DFT results

Calculations on 6.25 cat.% Gd + 3.12 cat.% Ce co-doped tetragonal ZrO2 (P42/nmc) with compensating O vacancies on 1.56% of O sites (stress-free, Zr29Gd2CeO63 SQS supercell, one configuration) with DFT (r2SCAN) (remark: not checked against measurements) yield a direction-averaged optical permittivity of 5.09.

With DFT (PBEsol), we obtain for vacancy-compensated Ba-doped Pca2₁ Hf0.75Zr0.25O2, Ba on 3.12% of cation sites and vacancies on 1.56% of O sites (stress-free, Hf23Zr8BaO63 SQS supercell, one configuration) (remark: not checked against measurements) a direction-averaged optical permittivity of 5.21.

With hybrid DFT (HSE06), we obtain for vacancy-compensated HfO2:Al (space group Pca21, 6.25 at.% Al on a cation basis, 1.56% of O sites empty, dopants filling neighboring cation planes ⊥ c in turn) (σ = 0, Hf30Al2O63 supercell) (remark: not checked against measurements) a direction-averaged optical permittivity of 4.32.

With hybrid DFT (HSE06), we obtain for vacancy-compensated In-doped Pca2₁ HfO2, In on 6.25% of cation sites and vacancies on 1.56% of O sites (stress-free, Hf30In2O63 SQS supercell, one configuration) (remark: not checked against measurements) a direction-averaged optical permittivity of 4.38.

With hybrid DFT (HSE06), we obtain for Hf0.5Zr0.5O2:Ce (6.25 cat%) in the monoclinic P21/c phase (stress-free, Hf15Zr15Ce2O64 SQS supercell, one configuration) (remark: not checked against measurements) a direction-averaged optical permittivity of 4.45.

Calculations on charge-compensated Ba-doped tetragonal ZrO2 (P42/nmc) with Ba on 3.12% of cation sites and vacancies on 1.56% of O sites (coherent with the (111) plane of the polar phase at +3% biaxial strain, in its own most stable orientation, one SQS supercell (Zr31BaO63)) with DFT (r2SCAN) (remark: not checked against measurements; the tetragonal cell is distorted, and is tetragonal only on average) yield a direction-averaged optical permittivity of 4.91.

With DFT (PBEsol), we obtain for Zn-doped monoclinic HfO2 (P21/c) with Zn on 9.38% of cation sites and charge-compensating vacancies on 4.69% of O sites (stress-free, Hf29Zn3O61 SQS supercell, one configuration) (remark: not checked against measurements) a direction-averaged optical permittivity of 4.83.

With DFT (PBEsol), we obtain for tetragonal (P42/nmc) Hf0.5Zr0.5O2 with Zn on 3.12% of the cation sites and compensating vacancies on 1.56% of the O sites (clamped to the polar phase's (001) plane at +2% biaxial strain, in its own lowest orientation, one quasi-random Zr16Hf15ZnO63 cell) (remark: not checked against measurements; the tetragonal cell is distorted, and is tetragonal only on average) a direction-averaged optical permittivity of 5.18.